Calculated properties

r²SCAN run on Mo interstitial in a-MgAl2O4, charge state +1, averaged over the lowest-energy site in each cell (remark: this method missed its lab check; a learned potential made the glass) finished: distance from Mo to its nearest atom = 2.15 Å
r²SCAN run on one extra Mo atom in a BPSG network with three B and two P to every 14 Si, charge state 0, averaged over the lowest-energy site in each cell (remark: this method missed its lab check; the glass is a bond-switching model) finished: distance from Mo to its nearest atom = 1.67 Å